Relaxed structures from a DFT study of AlCl3 adsorbed on Ni(111)

They can include metastable forms and reference structures, such as a clean host or a free molecule. Learned potentials proposed many of the starting structures, and made any amorphous part.

A slab (AlCl3Ni64, net moment 39.3 μB), relaxed in rev-vdW-DF2 with the first 32 atoms held:
68
Lattice="9.8909 0 0 -4.9455 8.5658 0 0 0 22.5" pbc="T T F"
Ni 0 0 6
Ni 2.473 0 6
Ni 4.946 0 6
Ni 7.418 0 6
Ni -1.236 2.141 6
Ni 1.236 2.141 6
Ni 3.709 2.141 6
Ni 6.182 2.141 6
Ni -2.473 4.283 6
Ni 0 4.283 6
Ni 2.473 4.283 6
Ni 4.946 4.283 6
Ni -3.709 6.424 6
Ni -1.236 6.424 6
Ni 1.236 6.424 6
Ni 3.709 6.424 6
Ni 0 1.428 8.019
Ni 2.473 1.428 8.019
Ni 4.946 1.428 8.019
Ni 7.418 1.428 8.019
Ni -1.236 3.569 8.019
Ni 1.236 3.569 8.019
Ni 3.709 3.569 8.019
Ni 6.182 3.569 8.019
Ni -2.473 5.71 8.019
Ni 0 5.71 8.019
Ni 2.473 5.71 8.019
Ni 4.946 5.71 8.019
Ni -3.709 7.852 8.019
Ni -1.236 7.852 8.019
Ni 1.236 7.852 8.019
Ni 3.709 7.852 8.019
Ni 1.242 0.712 10.03
Ni 3.714 0.709 10.027
Ni 6.186 0.71 10.033
Ni 8.661 0.715 10.028
Ni 0.002 2.864 10.04
Ni 2.475 2.854 10.026
Ni 4.954 2.855 10.029
Ni 7.426 2.851 10.011
Ni 1.232 4.99 10.044
Ni 3.712 4.994 10.032
Ni 6.186 4.998 10.011
Ni -2.461 7.127 10.04
Ni -0.003 7.13 10.043
Ni 2.475 7.135 10.027
Ni 4.954 7.136 10.027
Ni -1.212 5.006 10.082
Ni 2.464 0.015 12.018
Ni 4.966 0.018 12.017
Ni 7.43 0 12.029
Ni 1.251 2.12 12.017
Ni 3.722 2.143 12.021
Ni 6.189 2.144 12.029
Ni 8.639 2.129 12.016
Ni 2.503 4.282 12.019
Ni 4.955 4.28 12.03
Ni 7.397 4.267 11.991
Ni 1.266 6.436 12.009
Ni 3.718 6.426 12.028
Ni 6.165 6.411 12.016
Ni 4.945 8.561 12.024
Ni 0.027 4.258 12.145
Ni -1.24 6.454 12.142
Al -1.667 4.764 14.134
Cl 0.41 3.947 14.439
Cl -1.31 6.973 14.427
Cl 6.898 4.03 15.61

A slab (AlCl3Ni64, net moment 39.3 μB), relaxed in rev-vdW-DF2 with the first 32 atoms held:
68
Lattice="9.8909 0 0 -4.9455 8.5658 0 0 0 22.5" pbc="T T F"
Ni 0 0 6
Ni 2.473 0 6
Ni 4.946 0 6
Ni 7.418 0 6
Ni -1.236 2.141 6
Ni 1.236 2.141 6
Ni 3.709 2.141 6
Ni 6.182 2.141 6
Ni -2.473 4.283 6
Ni 0 4.283 6
Ni 2.473 4.283 6
Ni 4.946 4.283 6
Ni -3.709 6.424 6
Ni -1.236 6.424 6
Ni 1.236 6.424 6
Ni 3.709 6.424 6
Ni 0 1.428 8.019
Ni 2.473 1.428 8.019
Ni 4.946 1.428 8.019
Ni 7.418 1.428 8.019
Ni -1.236 3.569 8.019
Ni 1.236 3.569 8.019
Ni 3.709 3.569 8.019
Ni 6.182 3.569 8.019
Ni -2.473 5.71 8.019
Ni 0 5.71 8.019
Ni 2.473 5.71 8.019
Ni 4.946 5.71 8.019
Ni -3.709 7.852 8.019
Ni -1.236 7.852 8.019
Ni 1.236 7.852 8.019
Ni 3.709 7.852 8.019
Ni 1.239 0.712 10.026
Ni 3.717 0.713 10.029
Ni 6.189 0.709 10.011
Ni 8.657 0.722 10.04
Ni -0.004 2.848 10.043
Ni 2.475 2.852 10.032
Ni 4.949 2.856 10.011
Ni -1.24 4.988 10.044
Ni 1.239 4.993 10.028
Ni 3.718 4.994 10.027
Ni 6.195 4.985 10.041
Ni -2.468 7.133 10.027
Ni 0.004 7.134 10.033
Ni 2.479 7.139 10.028
Ni 4.951 7.136 10.03
Ni 7.443 2.864 10.082
Ni 2.486 0.001 12.021
Ni 4.952 0.001 12.03
Ni 1.267 2.14 12.019
Ni 3.718 2.138 12.03
Ni 6.161 2.124 11.991
Ni 0.03 4.294 12.009
Ni 2.481 4.285 12.027
Ni 4.929 4.269 12.016
Ni -3.717 6.438 12.017
Ni -1.217 6.441 12.017
Ni 1.248 6.423 12.029
Ni 3.708 6.419 12.024
Ni -4.931 8.543 12.018
Ni 2.457 8.553 12.016
Ni -1.209 2.115 12.142
Ni -2.477 4.311 12.146
Al 7.003 2.592 14.134
Cl -0.798 1.796 14.43
Cl -2.554 4.801 14.436
Cl 5.695 1.826 15.611

A slab (AlCl3Ni64, net moment 39.2 μB), relaxed in rev-vdW-DF2 with the first 32 atoms held:
68
Lattice="9.8909 0 0 -4.9455 8.5658 0 0 0 22.5" pbc="T T F"
Ni 0 0 6
Ni 2.473 0 6
Ni 4.946 0 6
Ni 7.418 0 6
Ni -1.236 2.141 6
Ni 1.236 2.141 6
Ni 3.709 2.141 6
Ni 6.182 2.141 6
Ni -2.473 4.283 6
Ni 0 4.283 6
Ni 2.473 4.283 6
Ni 4.946 4.283 6
Ni -3.709 6.424 6
Ni -1.236 6.424 6
Ni 1.236 6.424 6
Ni 3.709 6.424 6
Ni 0 1.428 8.019
Ni 2.473 1.428 8.019
Ni 4.946 1.428 8.019
Ni 7.418 1.428 8.019
Ni -1.236 3.569 8.019
Ni 1.236 3.569 8.019
Ni 3.709 3.569 8.019
Ni 6.182 3.569 8.019
Ni -2.473 5.71 8.019
Ni 0 5.71 8.019
Ni 2.473 5.71 8.019
Ni 4.946 5.71 8.019
Ni -3.709 7.852 8.019
Ni -1.236 7.852 8.019
Ni 1.236 7.852 8.019
Ni 3.709 7.852 8.019
Ni 1.239 0.711 10.025
Ni 3.717 0.716 10.025
Ni 6.186 0.7 10.002
Ni 8.655 0.718 10.025
Ni 0.002 2.863 10.049
Ni 2.479 2.852 10.028
Ni 4.945 2.871 10.036
Ni 7.426 2.869 10.03
Ni -1.234 4.995 10.036
Ni 1.234 4.987 10.039
Ni 3.723 4.991 10.044
Ni -2.461 7.131 10.038
Ni -0.006 7.132 10.038
Ni 2.475 7.132 10.024
Ni 4.954 7.133 10.02
Ni 6.187 4.981 10.071
Ni 0 0.006 12.022
Ni 2.472 0.017 12.02
Ni 4.953 0.006 12.018
Ni 1.244 2.128 12.024
Ni 3.71 2.128 12.028
Ni 6.18 2.094 11.965
Ni 8.651 2.105 12.036
Ni 2.475 4.274 12.012
Ni 1.269 6.438 12.01
Ni 3.709 6.441 12.014
Ni -3.727 6.46 12.007
Ni 2.472 8.56 12.025
Ni 0.037 4.263 12.088
Ni 7.428 4.254 12.119
Ni -1.239 6.46 12.071
Ni 4.927 4.29 12.155
Cl -1.169 5.087 13.874
Al 6.452 3.008 14.032
Cl 4.837 4.449 14.549
Cl 7.314 2.169 15.76

A slab (AlCl3Ni64, net moment 39.3 μB), relaxed in rev-vdW-DF2 with the first 32 atoms held:
68
Lattice="9.8909 0 0 -4.9455 8.5658 0 0 0 22.5" pbc="T T F"
Ni 0 0 6
Ni 2.473 0 6
Ni 4.946 0 6
Ni 7.418 0 6
Ni -1.236 2.141 6
Ni 1.236 2.141 6
Ni 3.709 2.141 6
Ni 6.182 2.141 6
Ni -2.473 4.283 6
Ni 0 4.283 6
Ni 2.473 4.283 6
Ni 4.946 4.283 6
Ni -3.709 6.424 6
Ni -1.236 6.424 6
Ni 1.236 6.424 6
Ni 3.709 6.424 6
Ni 0 1.428 8.019
Ni 2.473 1.428 8.019
Ni 4.946 1.428 8.019
Ni 7.418 1.428 8.019
Ni -1.236 3.569 8.019
Ni 1.236 3.569 8.019
Ni 3.709 3.569 8.019
Ni 6.182 3.569 8.019
Ni -2.473 5.71 8.019
Ni 0 5.71 8.019
Ni 2.473 5.71 8.019
Ni 4.946 5.71 8.019
Ni -3.709 7.852 8.019
Ni -1.236 7.852 8.019
Ni 1.236 7.852 8.019
Ni 3.709 7.852 8.019
Ni 1.241 0.713 10.027
Ni 3.712 0.713 10.032
Ni 6.186 0.707 10.029
Ni 8.66 0.712 10.033
Ni 0.005 2.861 10.041
Ni 2.476 2.863 10.046
Ni 4.948 2.854 10.026
Ni 7.424 2.854 10.027
Ni -1.222 4.992 10.038
Ni 3.701 4.99 10.042
Ni 6.186 4.993 10.03
Ni -2.467 7.132 10.027
Ni 0.001 7.134 10.011
Ni 2.48 7.133 10.011
Ni 4.947 7.131 10.028
Ni 1.239 4.971 10.082
Ni 1.242 2.11 12.008
Ni 3.724 2.117 12.019
Ni 6.185 2.129 12.021
Ni 8.649 2.113 12.017
Ni 4.969 4.28 12.016
Ni 7.399 4.284 12.019
Ni -3.706 6.427 12.024
Ni -1.234 6.446 12.016
Ni 3.712 6.443 12.017
Ni 1.239 6.45 11.991
Ni -4.939 8.555 12.029
Ni -2.47 8.558 12.028
Ni 0.007 8.56 12.031
Ni 2.474 8.558 12.028
Ni -0.03 4.27 12.135
Ni 2.506 4.274 12.151
Al 1.158 5.484 14.133
Cl -0.558 4.034 14.406
Cl 2.923 4.127 14.456
Cl 1.069 6.995 15.612

A slab (AlCl3Ni64, net moment 39.2 μB), relaxed in rev-vdW-DF2 with the first 32 atoms held:
68
Lattice="9.8909 0 0 -4.9455 8.5658 0 0 0 22.5" pbc="T T F"
Ni 0 0 6
Ni 2.473 0 6
Ni 4.946 0 6
Ni 7.418 0 6
Ni -1.236 2.141 6
Ni 1.236 2.141 6
Ni 3.709 2.141 6
Ni 6.182 2.141 6
Ni -2.473 4.283 6
Ni 0 4.283 6
Ni 2.473 4.283 6
Ni 4.946 4.283 6
Ni -3.709 6.424 6
Ni -1.236 6.424 6
Ni 1.236 6.424 6
Ni 3.709 6.424 6
Ni 0 1.428 8.019
Ni 2.473 1.428 8.019
Ni 4.946 1.428 8.019
Ni 7.418 1.428 8.019
Ni -1.236 3.569 8.019
Ni 1.236 3.569 8.019
Ni 3.709 3.569 8.019
Ni 6.182 3.569 8.019
Ni -2.473 5.71 8.019
Ni 0 5.71 8.019
Ni 2.473 5.71 8.019
Ni 4.946 5.71 8.019
Ni -3.709 7.852 8.019
Ni -1.236 7.852 8.019
Ni 1.236 7.852 8.019
Ni 3.709 7.852 8.019
Ni 1.243 0.719 10.026
Ni 3.714 0.711 10.029
Ni 4.955 2.847 10.027
Ni 0.003 2.851 10.03
Ni 7.421 2.855 10.03
Ni -1.229 4.994 10.03
Ni 3.708 4.962 9.996
Ni -0.003 7.134 10.026
Ni 4.981 7.147 9.997
Ni 2.452 7.157 9.996
Ni 6.197 0.705 10.064
Ni 8.646 0.699 10.056
Ni 2.478 2.864 10.063
Ni 1.257 4.989 10.056
Ni 6.184 5.011 10.054
Ni -2.478 7.13 10.063
Ni 3.713 6.421 11.825
Ni 0.018 0.004 12.007
Ni 2.481 0.009 12.028
Ni -1.231 2.146 12.024
Ni 1.236 2.142 12.028
Ni 3.722 2.13 12.03
Ni 6.19 2.143 12.029
Ni -2.462 4.276 12.026
Ni -0.003 4.278 12.027
Ni 4.948 4.267 12.005
Ni -1.232 6.417 12.029
Ni 1.228 6.432 12.005
Ni -0.009 8.562 12.029
Ni 2.488 4.297 12.182
Ni 6.166 6.423 12.183
Ni 2.486 8.546 12.184
Al 3.731 6.404 14.054
Cl 2.674 4.58 14.678
Cl 5.846 6.423 14.667
Cl 2.671 8.244 14.652

A slab (AlCl3Ni64, net moment 39.4 μB), relaxed in rev-vdW-DF2 with the first 32 atoms held:
68
Lattice="9.8909 0 0 -4.9455 8.5658 0 0 0 22.5" pbc="T T F"
Ni 0 0 6
Ni 2.473 0 6
Ni 4.946 0 6
Ni 7.418 0 6
Ni -1.236 2.141 6
Ni 1.236 2.141 6
Ni 3.709 2.141 6
Ni 6.182 2.141 6
Ni -2.473 4.283 6
Ni 0 4.283 6
Ni 2.473 4.283 6
Ni 4.946 4.283 6
Ni -3.709 6.424 6
Ni -1.236 6.424 6
Ni 1.236 6.424 6
Ni 3.709 6.424 6
Ni 0 1.428 8.019
Ni 2.473 1.428 8.019
Ni 4.946 1.428 8.019
Ni 7.418 1.428 8.019
Ni -1.236 3.569 8.019
Ni 1.236 3.569 8.019
Ni 3.709 3.569 8.019
Ni 6.182 3.569 8.019
Ni -2.473 5.71 8.019
Ni 0 5.71 8.019
Ni 2.473 5.71 8.019
Ni 4.946 5.71 8.019
Ni -3.709 7.852 8.019
Ni -1.236 7.852 8.019
Ni 1.236 7.852 8.019
Ni 3.709 7.852 8.019
Ni 1.248 0.727 10.044
Ni 3.712 0.698 10.005
Ni 6.185 0.711 10.025
Ni 8.66 0.72 10.037
Ni 7.428 2.848 10.038
Ni 0.005 2.855 10.037
Ni 4.955 2.858 10.007
Ni -1.22 4.995 10.039
Ni 3.704 4.985 10.04
Ni 6.187 4.996 10.025
Ni -2.467 7.142 10.033
Ni 0.009 7.131 10.03
Ni 2.478 7.132 10.023
Ni 4.951 7.139 10.021
Ni 2.464 2.86 10.055
Ni 1.245 4.98 10.073
Ni 3.764 2.109 11.962
Ni 6.179 2.132 12.017
Ni 4.975 4.275 12.015
Ni 7.395 4.303 12.009
Ni -3.699 6.431 12.024
Ni -1.237 6.44 12.024
Ni 1.24 6.44 12.022
Ni 3.725 6.437 12.011
Ni 4.955 8.53 12.014
Ni 0.009 8.559 12.033
Ni 2.468 8.552 12.018
Ni 2.494 0.003 12.053
Ni 1.248 2.117 12.119
Ni 8.623 2.113 12.063
Ni -0.014 4.311 12.077
Ni 2.523 4.306 12.149
Cl -0.151 2.859 13.874
Al 2.782 2.219 14.026
Cl 2.876 4.405 14.514
Cl 2.779 1.041 15.769
